crystal & space group & case & method & strain along the (001) plane normal [%] \\
\hline
WPt3 & I4/mmm, no. 139 & -0.75% (001) biaxial strain & PBE & 0.895 \\
SrCu2Sb2 & P4/nmm, no. 129 & +1% (001) biaxial strain & r2SCAN & -1.040 \\
ordered GaP0.5Sb0.5 & P-4m2, no. 115 & +1.2% (001) biaxial strain & PBE & -0.987 \\
NbZr3O8 & P-4m2, no. 115 & -2% (001) biaxial strain & PBEsol & 1.061 \\
δ′-dititanium nitride & I41/amd, no. 141 & +0.75% (001) biaxial strain & PBEsol & -0.435 \\
MnCoNi6 & P4/mmm & -1.6% biaxial strain in the (001) plane & PBEsol & 1.766 \\
ordered Hf0.25Zr0.75C & P4/mmm, no. 123 & +1% (001) biaxial strain & PBEsol & -0.420 \\
alpha-tin monoxide & P4/nmm, no. 129 & +1% (001) biaxial strain & PBE+D3(BJ) & -0.676 \\
BaMnGe & P4/nmm, no. 129 & -0.8% (001) biaxial strain & PBE & 1.290 \\
ZnO (zinc oxide) & P42/mnm, no. 136 & +1% (001) biaxial strain & PBE & -0.959 \\
ThCr2Si2-type LaPd2As2 & - & +4.5% (001) biaxial strain & r2SCAN & -5.071 \\
ordered W0.75Mo0.25O3 & I4mm, no. 107 & +0.5% (001) biaxial strain & PBEsol & -0.420 \\
TaNbIr2 & P4/mmm & -0.8% biaxial strain in the (001) plane & PBEsol & 0.730 \\
Mn3Co3Sn2 & P-4m2 & -2.4% biaxial strain in the (001) plane & PBEsol & 2.642 \\
LaCo2As2 & I4/mmm, no. 139 & +3% (001) biaxial strain & PBEsol & -3.401 \\
TaTe4 (tantalum tetratelluride) & P4/mcc, no. 124 & -2.4% (001) biaxial strain & PBEsol & 0.584 \\
TiVO4 & I-4m2, no. 119 & +1.2% (001) biaxial strain & PBE & -1.783 \\
tetragonal perovskite strontium hafnate & - & -0.75% (001) biaxial strain & PBEsol & 0.374 \\
TiMoAl6 & P4/mmm, no. 123 & -2.4% (001) biaxial strain & PBEsol & 1.045 \\
ZrCuSiAs & P4/nmm, no. 129 & -1% (001) biaxial strain & r2SCAN & 0.949 \\
InAlP2 & P-4m2 & +0.5% biaxial strain in the (001) plane & PBE & -0.521 \\
In2PAs & P-4m2 & -1% biaxial strain in the (001) plane & LDA & 1.119 \\
Mg14CuCoO16 & P4/mmm, no. 123 & -3% (001) biaxial strain & PBEsol & 2.198 \\
ordered MgS0.5Se0.5 & P-4m2, no. 115 & -1% (001) biaxial strain & PBEsol & 1.428 \\